TlLaSe2 (R-3m, No. 166) by G0W0@r2SCAN (with r2SCAN's spin-orbit coupling added) => calculated minimum direct band gap (G0W0+SOC) 2.75 eV, calculated direct QP gap minus fundamental QP gap (G_0W_0, SOC included) 0.35 eV
NaZnSb (P4/nmm, No. 129) by DFT (r2SCAN) => magnetization M 0.00 μB/atom
Cs2KYCl6 (Fm-3m) by hybrid DFT (HSE06) => calculated band gap E_g 6.62 eV
CsPbBr3 (Cmcm, No. 63) by r2SCAN with spin-orbit coupling => VB-edge spin splitting Δ_v from r2SCAN 0.000 meV, Rashba spin-orbit coupling strength at the top of the valence band in r2SCAN 0.00 eV Å, r2SCAN spin splitting at the conduction band minimum 0.000 meV, α_R (CBM, r2SCAN) 0.00 eV Å, valence-band-edge valley splitting calculated with r²SCAN 0.000 meV
NaTaF6 (Fm-3m, No. 225) by DFT (r2SCAN) (remark: without LO-TO splitting) => ω_max(Γ) 705 cm^-1
reidite (ZrSiO4) by DFT (r2SCAN) => crystal density 5.15 g/cm^3, energy relative to competing phases 69 meV/atom, cohesive energy 6.97 eV per atom [lab value: density 5.16 g/cm³ (reidite, scheelite type)]
LiTaF6 (Fm-3m, No. 225) by DFT (PBEsol) => average volume per atom 15.2 Å³/atom
Re3Ni (P63/mmc) by DFT (r2SCAN) => average volume per atom 13.6 Å³/atom
gamma-TiAl by DFT (r2SCAN) => magnetization M 0.00 μB/atom
K2ZrF6 (C2/c) by r2SCAN+rVV10 => crystal density 3.73 g/cm^3, energy relative to competing phases -24 meV/atom, cohesive energy 5.20 eV per atom [lab value: density 3.48 g/cm³ (monoclinic, 293 K)]
KCdAs (P63/mmc, No. 194) by r2SCAN+rVV10 => magnetization M 0.00 μB/atom
ZnZrF6 (Fm-3m, No. 225) by DFT (r2SCAN) => calculated band gap E_g 6.80 eV